Calculated properties

With TM, we obtain for the (010) surface of Sr3SiCl2 (Immm) (13.2 Å film) an EA of 1.60 eV. Calculations on the (110) Sn4BiTe5 surface (I4/m) (slab thickness = 21.1 Å) with HSE06 yield a work function Φ of 3.73 eV. With PBEsol, we obtain for the (10-11) surface of Nb7Ir6 (R-3m) (8.9 Å film) a surface energy σ of 2.93 J/m². Calculations on a slab model of the (111) surface of Mn3Rh (approximately 8 Å thick, with Fe on the outermost Mn sites) with HSE06 (remark: doubtful: the cells may be in different spin or electronic states, so their differences needn't come from the stated change) yield a net magnetization of 2.81 Bohr magnetons per atom. With SCAN, we obtain for LuCu6O8 (Fm-3m) (remark: doubtful: it includes the strain energy of another functional's geometry) a formation energy of -1.28 eV atom⁻¹. Calculations on the (100) HfNbPd surface (P4/nmm) (slab thickness = 6.8 Å) with HSE06 yield an average DOS within approximately ±0.2 eV of the Fermi level of 0.707 states/eV per atom. Calculations on Y2Au2Zn3 (C2/m) with r²SCAN yield an average DOS within approximately ±0.4 eV of the Fermi level of 0.528 states/eV per atom. Calculations on the (11-20) surface of Sn2Si7C (R3m) (7.7 Å film) with PBEsol yield an average DOS within approximately ±0.2 eV of the Fermi level of 0.340 states/eV per atom.